Calculated properties

Crystal & Space group & Theory & Result \\
\hline
MnCoIr$_6$ & P4/mmm, tetragonal & r2SCAN meta-GGA & states at the Fermi level 0.83 per eV per atom \\
CsRb$_2$HTe & P4/mmm, tetragonal & r²SCAN+rVV10 & hole mass (in the ab plane) 0.87 m_e; hole mass (along c) 4.1 m_e \\